Within MACE-MPA-0 (machine-learned potential), WMoCuAl5 in P4/mmm (+1.5% shear strain between [110] and [001]) is found to have an energy relative to the unstrained cell of 1.053 meV/atom and a shear stress of 1.575 GPa.
Sn3SeTe2 in P-3m1, trigonal (-2.25% equibiaxial strain in (0001), other strain components zero) was studied in r2SCAN meta-GGA, where its energy relative to the unstrained cell equals 11.34 meV/atom and its mean in-plane stress, positive in tension equals -2.741 GPa.
CdHgZn2S4 in P3m1 (-3% biaxial strain in the (0001) plane, other dimensions held) was studied in MACE-MPA-0 (machine-learned potential), where its energy relative to the unstrained cell equals 17.98 meV/atom and its mean in-plane stress, positive in tension equals -4.422 GPa.
Cu2HgSiSe4 in I-4 (-2.4% biaxial strain in the (001) plane) was studied in GGA-PBE, where its energy relative to the unstrained cell equals 5.771 meV/atom.
ordered Sb2Se0.5Te2.5 in R-3m, rhombohedral (-2.25% equibiaxial strain in (001), other strain components zero) was studied in PBE+D3(BJ), where its energy relative to the unstrained cell equals 10.74 meV/atom and its mean in-plane stress, positive in tension equals -2.535 GPa.
Within SCAN, ordered Sn0.5Ge0.5 in P6_3mc, hexagonal ((11-20) plane strained biaxially by +2.4%) is found to have an energy relative to the unstrained cell of 12.08 meV/atom and a mean in-plane stress, positive in tension of 2.702 GPa.
ordered GaAs0.4Sb0.6 in R3m, rhombohedral ((0001) plane strained biaxially by -2%) was studied in SevenNet-l3i5+D3(BJ) (machine-learned potential), where its energy relative to the unstrained cell equals 6.961 meV/atom and its mean in-plane stress, positive in tension equals -2.228 GPa.
Within GGA-PBE, ordered Ge0.5Si2.5N4 in Pm, monoclinic (-1.6% [100] uniaxial strain) is found to have an energy relative to the unstrained cell of 2.562 meV/atom and a uniaxial stress, positive in tension of -4.417 GPa.
VTi2Zr2N5 in R3m, rhombohedral (+3% shear, axes [11-20] and [0001]) was studied in PET-OMat-S (machine-learned potential), where its energy relative to the unstrained cell equals 4.881 meV/atom and its shear stress equals 5.008 GPa.
fluorite cadmium fluoride in Fm-3m, cubic (-3.6% equibiaxial strain in (001), other strain components zero) was studied in GGA-PBEsol (remark: doubtful), where its energy relative to the unstrained cell equals 29.25 meV/atom.
Within GGA-PBE, MnBr2 (manganese bromide) in C2/m, monoclinic (+3% shear, axes [010] and [001]) (remark: doubtful: it includes the strain energy of another functional's geometry) is found to have an energy relative to the unstrained cell of 0.503 meV/atom.
Within SevenNet-0 (machine-learned potential), Ni7Co2Fe2Mn in Amm2, orthorhombic ((001) plane strained biaxially by -2.4%) is found to have an energy relative to the unstrained cell of 11.22 meV/atom and a mean in-plane stress, positive in tension of -7.011 GPa.
Cd2AsI in P3m1, trigonal (+3% shear, axes [0001] and [1-100]) was studied in PBE+D3(BJ), where its energy relative to the unstrained cell equals 0.156 meV/atom and its shear stress equals 0.044 GPa.
An atomically thin sheet of Ti2Hf2S4TeSe3 (-0.75% uniaxial strain along the shortest lattice vector) was studied in PET-OMAD-S (machine-learned potential), where its energy relative to the unstrained cell equals 0.395 meV/atom and its uniaxial stress, positive in tension equals -0.462 N/m.
W2RbO6 in Fm-3m, cubic ((001) plane strained biaxially by -1.5%) was studied in SevenNet-l3i5 (machine-learned potential), where its energy relative to the unstrained cell equals 10.16 meV/atom and its mean in-plane stress, positive in tension equals -8.223 GPa.
Within GGA-PBEsol, In6La in P4/nbm, tetragonal (-1.5% [100] uniaxial strain) (remark: doubtful) is found to have an energy relative to the unstrained cell of 1.784 meV/atom.
Within GGA-PBE, ordered Hf0.5Zr0.5O2 in P-4m2, tetragonal ((001) plane strained biaxially by +1%) is found to have an energy relative to the unstrained cell of 3.881 meV/atom and a mean in-plane stress, positive in tension of 5.425 GPa.
ordered Hf0.25Ti0.75O2 in C2/m, monoclinic (ε = +3% along [010], all other strain components zero) was studied in PET-MAD-S 1.6 (machine-learned potential), where its energy relative to the unstrained cell equals 13.79 meV/atom and its uniaxial stress, positive in tension equals 13.16 GPa.
PtCu4 in R-3m (+1% biaxial strain in the (0001) plane) was studied in SevenNet-l3i5 (machine-learned potential), where its energy relative to the unstrained cell equals 2.533 meV/atom and its mean in-plane stress, positive in tension equals 3.064 GPa.
Within GGA-PBEsol, Zn3Mg4O7 in R3m, rhombohedral (+1% equibiaxial strain in (0001), other strain components zero) is found to have an energy relative to the unstrained cell of 2.180 meV/atom and a mean in-plane stress, positive in tension of 3.997 GPa.
Within RPBE, an atomically thin sheet of PtSe2 (platinum diselenide) (-1% in-plane biaxial strain) is found to have an energy relative to the unstrained cell of 2.465 meV/atom and a mean in-plane stress, positive in tension of -0.922 N/m.
Ni3CdO4 in C2/m, monoclinic (+2.25% shear, axes [100] and [001]) was studied in SevenNet-l3i5 (machine-learned potential), where its energy relative to the unstrained cell equals 0.844 meV/atom and its shear stress equals 1.182 GPa.
Within r2SCAN meta-GGA, MgZnSSe in P3m1 (+3% biaxial strain in the (0001) plane, other dimensions held) is found to have an energy relative to the unstrained cell of 15.99 meV/atom and a mean in-plane stress, positive in tension of 3.606 GPa.
Within GGA-PBE, Ga2AsBi in P3m1 (+2% uniaxial strain along [1-100]) is found to have an energy relative to the unstrained cell of 1.998 meV/atom and a uniaxial stress, positive in tension of 1.238 GPa.